Crystal	System	Theory	Remark	Gain of s electrons in the atom's sphere (relative to the same atom without the defect)
amorphous Ga-Zn-O with Ga:Zn = 1:1	Ga atom (with a share of the trapped electrons; neighbours O at 1.84, 1.97 and 1.98 Å; nearest metal Zn at 2.65 Å; 1.62 Å from the defect) at an O vacancy (charge 0; the missing O was bonded to 1 Ga and 3 Zn; nearest metals Zn at 1.6 Å, Ga at 1.6 Å, Zn at 1.8 Å, Ga at 3.0 Å and Zn at 3.0 Å)	r2SCAN meta-GGA	a learned potential made the glass	0.10
amorphous In-Ga-O with In:Ga = 1:1	In atom (with a share of the trapped electrons; neighbours O at 2.08, 2.23, 2.29 and 2.34 Å; nearest metal In at 2.87 Å; 2.04 Å from the defect) at an O vacancy holding one H (charge -1; as H on metal; the missing O was bonded to 4 In; nearest metals In at 2.0 Å, In at 2.1 Å, In at 2.3 Å, In at 2.4 Å and In at 3.8 Å)	r2SCAN meta-GGA	a learned potential made the glass; it may ionize in a larger cell; metals trap two of the electrons, and in HSE06 such forms are almost never as stable as charge +1	0.15
a-InGaZnO (In:Ga:Zn = 5:1:3)	In atom (with a share of the trapped electrons; neighbours O at 2.08, 2.12, 2.17 and 2.59 Å; nearest metal In at 3.03 Å; 1.7 Å from the defect) at an O vacancy (charge 0; the missing O was bonded to 2 In, 1 Ga and 1 Zn; nearest metals In at 1.7 Å, In at 1.9 Å, Zn at 2.6 Å, Ga at 3.2 Å and Ga at 3.3 Å)	r2SCAN meta-GGA	a learned potential made the glass	0.09
amorphous In-Ga-O with In:Ga = 3:1	In atom (with a share of the trapped electrons; neighbours O at 2.12, 2.15, 2.19 and 2.23 Å; nearest metal In at 2.91 Å; 5.06 Å from the defect) at an O vacancy holding one H (charge -1; as H on metal; the missing O was bonded to 3 In and 1 Ga; nearest metals In at 1.9 Å, In at 2.0 Å, Ga at 2.1 Å, In at 2.7 Å and Ga at 3.7 Å)	r2SCAN meta-GGA	a learned potential made the glass; it may ionize in a larger cell; metals trap two of the electrons, and in HSE06 such forms are almost never as stable as charge +1	0.09